First-principles data

r2SCAN+rVV10 run on (010) HgZn2Se3 surface in Cc, monoclinic, HgZnSe termination above Se finished: calculated surface electronic gap = 0.87 eV
r2SCAN+rVV10 run on (001) Cs2GeSe4 surface in C2/m, monoclinic, Se termination above Cs finished: calculated surface electronic gap = 2.00 eV
r2SCAN+U run on (110) CuNiO2 surface in C2/m, monoclinic, O termination above CuNi finished: calculated surface electronic gap = 0.56 eV
r2SCAN meta-GGA run on (10-1) WSiO5 surface in C2/c, monoclinic, half a plane of SiO termination above O finished: calculated surface electronic gap = 2.47 eV
r2SCAN meta-GGA run on kyanite-type Al2GeO5 in P-1, (001) surface, ending in 2 O over Al finished: calculated surface electronic gap = 4.14 eV
r2SCAN+rVV10 run on (11-2) Ba3SrCa2Te6 surface in C2/m, monoclinic, Ba3SrCa2Te6 termination above Ba3SrCa2Te6 finished: calculated surface electronic gap = 1.83 eV
r2SCAN meta-GGA run on (001) WO3 surface in P2_1/c, monoclinic, O termination above WO2 finished: calculated surface electronic gap = 1.33 eV
r2SCAN+rVV10 run on (100) Mg2Sn2As3P surface in C2, monoclinic, half a plane of As termination above MgSn finished: calculated surface electronic gap = 0.72 eV
r2SCAN+rVV10 run on Cd2SeS in P3m1, (11-20) surface, ending in Cd2SeS over Cd2SeS finished: calculated surface electronic gap = 1.19 eV
r2SCAN+rVV10 run on (111) TeSe2 surface in C2/m, monoclinic, TeSe2 termination above TeSe2 finished: calculated surface electronic gap = 0.82 eV
r2SCAN meta-GGA run on CaZrO3 in R-3c, (10-11) surface, ending in half a plane of CaO over O finished: calculated surface electronic gap = 4.27 eV
r2SCAN+rVV10 run on (111) Cs2P3 surface in Fmmm, orthorhombic, Cs termination above P, Cs and P finished: calculated surface electronic gap = 1.01 eV
r2SCAN meta-GGA run on (101) orthorhombic Ba2SiO4 surface in Pnma, orthorhombic, 2 O termination above Ba finished: calculated surface electronic gap = 3.02 eV
r2SCAN meta-GGA run on (100) Ba4Mg(CN2)4F2 surface in P2_1/c, monoclinic, N termination above C finished: calculated surface electronic gap = 4.00 eV
r2SCAN meta-GGA run on K3LiP2O7 in C2221, (110) surface, ending in O over Li and O finished: calculated surface electronic gap = 4.30 eV
r2SCAN meta-GGA run on (10-10) NaNbS2 surface in P6_3/mmc, hexagonal, S termination above NaNb finished: calculated surface electronic gap = 0.00 eV